Computed values

With HSE06 ΔSCF, we obtain for an O atom (bonded to 3 Al at 1.77 to 1.85 Å; 1.6 Å into the amorphous Al2O3 from the interface) in a stack of a-Al2O3/a-InGaZn4O7 stack (remark: atoms' shifts narrowly missed their lab check; one small model of the interface) an O 1s binding energy shift relative to the average inside the amorphous Al2O3 of -0.30 eV.

With r2SCAN, we obtain for CeO2 (Fm-3m) (CaF2-type, under uniaxial tensile stress along [100]) (remark: run without spin, though a magnetic state lies lower at the highest stress; past the first instability in r2SCAN) a lateral strain ε_lat normal to the plane containing the load axis and [010] at 22.5% longitudinal tensile strain of -3.2 %, a lateral strain ε_lat normal to the plane containing the load axis and [010] at 25% longitudinal tensile strain of -3.3 %, a lateral strain ε_lat normal to the plane containing the load axis and [010] at 27.5% longitudinal tensile strain of -3.4 %, a lateral strain ε_lat normal to the plane containing the load axis and [010] at 30% longitudinal tensile strain of -3.4 %, a lateral strain ε_lat normal to the plane containing the load axis and [010] at 32.5% longitudinal tensile strain of -3.4 % and a lateral strain ε_lat normal to the plane containing the load axis and [010] at 35% longitudinal tensile strain of -3.4 %.

With PBEsol on HSE06 geometries, we obtain for a Li dopant on a Ga site complexed with a Si dopant on a Ga site in β-Ga2O3 (C2/m) (charge +1, spin 1, on the Ga site with 4 O at a mean 1.84 Å and the Ga site with 4 O at a mean 1.84 Å, about C1 symmetry, nucleus: Li with 4 O at 1.84 to 1.97 Å, part of the defect, 1.97 Å from the atom with the most spin) a contact hyperfine coupling to the lithium-7 nucleus of -2.29 MHz, an anisotropic ⁷Li hyperfine constant b (A∥ = a + 2b) of -1.18 MHz, a ⁷Li quadrupolar coupling constant CQ of -0.12 MHz and a Voronoi spin population of the atom of -0.005 electrons.

Calculations on an isolated Y adatom on Rh(100) with r2SCAN+rVV10 (remark: the program warned about an electronic state) yield a shortest distance to an Rh atom at the transition state of the lowest-barrier hop of 2.48 angstrom, a saddle-point height over the outermost atom of the clean surface, lowest-energy hopping path of 2.03 angstrom, a Bader charge at the saddle point for the most favorable hop of 1.48 e and an unsigned Hirshfeld spin moment of the adatom in the transition state for the easiest hop of 0.00 Bohr magnetons.

Calculations on an extra Ba atom in porous organosilicate glass (SiCOH) with two methyl groups to three Si (charge +1, Fermi level at mid-gap, mean over cells' lowest sites) with PBEsol on r2SCAN geometries (remark: not checked against measurements; the glass is a bond-switching model) yield an insertion energy relative to bulk Ba of -0.47 eV and a solution energy relative to a free Ba atom of -2.58 eV.

Calculations on the gas-phase ligand exchange CpNi(allyl) + SiCl4 → CpNiCl + SiCl3CH2CHCH2 with r2SCAN-D4//ωB97X-D3(BJ) (remark: not checked against measurements) yield a H(TS) − H(separated reactants) at 298 K on the triplet (S = 1) surface of 140.0 kJ mol⁻¹.

Calculations on an ordered monolayer of the thiol C18H38S (R-SH → RS* + ½ H2, R = octadecyl) on bare Re(0001) (4.36 molecules per nm², 2 per cell) with rev-vdW-DF2 yield a N_gauche in the tails of 0 per cell, a mean molecule–substrate bond count of 3 per molecule and an average length of the bonds between the molecule's sulfur and surface rhenium of 2.53 angstrom.

Calculations on an O vacancy holding one H in amorphous Sn-Zn oxide (Sn:Zn = 1:2) (Fermi level at the conduction band minimum, against ½O2 and ½H2) with HSE06 (remark: a learned potential made the glass; not checked against measurements) yield a standard deviation of the formation energy over sites, charge state +1 of 0.27 eV.

With HSE06, we obtain for an Y dopant on a Hf site complexed with a Zr dopant on a Hf site in ferroelectric orthorhombic HfO2 (charge +1, spin 1, about C1 symmetry, nucleus: Y with 7 O at 2.14 to 2.42 Å, part of the defect, 4.63 Å from the atom with the most spin) (remark: the electron may be partly the host's own; the isotropic part lacks core polarization) a ⁸⁹Y Fermi contact coupling a_iso of -1.05 MHz and an Y-89 axial HFCC b (A∥ = a_iso + 2b) of -0.64 MHz.

Calculations on an H atom (neighbours Ga at 1.53 Å (which has 3 O), In at 2.32 Å (6 O); nearest O at 2.26 and 2.78 Å) at interstitial H (charge -1; as H on metal; nearest metals Ga at 1.5 Å, In at 2.3 Å, Ga at 3.4 Å, Ga at 3.7 Å and Zn at 3.8 Å) in amorphous oxide with a metal composition of In:Ga:Zn = 3:2:1 with r2SCAN (remark: such values missed their lab check, which had only other elements; a learned potential made the glass; usually not the lowest form at this charge; includes a lasting rearrangement of the glass) yield a ²H NMR quadrupolar coupling parameter C_Q of 0.087 MHz and a ηQ of 0.11.

With r2SCAN-D4/SMD//B3LYP-D4, we obtain for H3PO4-promoted cleavage of the Si-O bond of SiF3-OPO(OH)2 by water in aqueous solution (cluster model of phosphosilicate glass) (3 additional explicit water molecules, 1 M etchant, associative mechanism) (remark: this method missed its lab check; the change with temperature is unreliable) a log10(k_Eyring/s⁻¹) per bond at 80 °C with 1 mol/L etchant of 7.7 and a log10(k_Eyring/s⁻¹) per bond at 160 °C with 1 mol/L etchant of 8.5.

With HSE06 on r2SCAN geometries, we obtain for the recoil ejection of AlF2 from the surface of fluorinated α-Al2O3(0001) (terminal F 5.1 nm⁻², bridging F 5.1 nm⁻²) (kick along the outward normal to the entire AlF2 group with the ligands it shares with neighbours, 2 Al–O and 2 F–Al surface bonds, Al 1.61 Å beneath the top atom, cell area 1.37 nm², 0 K) (remark: not checked against measurements) an unrelaxed removal energy of neutral AlF2 (all atoms fixed) of 10.82 eV.